Simulation summary

low-cristobalite SiO2(101) (single-silanol coverage: 4.9 nm⁻²), band of the symmetric Hf-O stretch of O bonded to two Hf (mixed with the Hf-N stretch of N bonded to two C and Hf; Hf-O stretch of OH bonded to two Hf; one mode per cell) at the reacting site after the step Hf-O-H* + Hf(NMe2)4 → Hf-O-Hf(NMe2)3* + HNMe2 (earlier: HfCl4 binds at O-H and loses Cl as HCl, then H2O replaces the grafted group's Cl with OH, releasing HCl (three times)), lateral cell size 1.6 nm² by rev-vdW-DF2 (remark: the product may have lower forms) → mean bond length ⟨r⟩ of the stretching bonds 1.993 Å
one F atom replacing one O atom in amorphous In-Ga oxide (In:Ga atomic ratio 1:1), O site, first coordination shell in the undefected structure: 2 Ga (1.88, 1.93 Å) + 1 In (2.17 Å) by r²SCAN (remark: a learned potential made the glass; not checked against measurements; one site in one model; includes a lasting rearrangement of the glass) → Fermi level, counted upwards from the conduction band minimum, at which the ion takes two electrons and parts into a neutral O vacancy and a distant ion (charge +1) 1.00 eV
SiH4* dissociation into SiH3* + H* on the Ir(111) surface at an acac coverage of 1.9 nm⁻², 1.61 nm² cell, acac: acetylacetonate by RPBE//rev-vdW-DF2 (remark: the path may rise further; any barrier to entering the layer is left out; only an estimate, as no saddle converged) → saddle-point energy with respect to the gaseous reactant 0.45 eV
ordered Hf0.5Zr0.5O2 (space group Pc), nitrogen dopant on an oxygen site complexed with an aluminum dopant on a hafnium site, polar o-phase, alternating Hf/Zr (001) layers, q = +3, 3-coordinate O site, defect point group C1 by RPBE at r²SCAN's lattice → average distance between the defect N atom and 2 neighboring O atoms 1.357 Å, average distance between the defect Al atom and 3 neighboring O atoms 1.833 Å